According to r2SCAN meta-GGA, a neutral missing iodine atom (5-fold site) in rubidium hexaiodopalladate(IV) (Rb2PdI6) [I4/m] (36-atom cell, from the pure elements) has a defect formation energy of 0.77 eV.
At the SOGGA level, a (110) film of TaPt (about 9 Å thick ({11-22} on the underlying hexagonal axes), with Ni for the outermost Pt) shows an electron work function of 4.33 eV.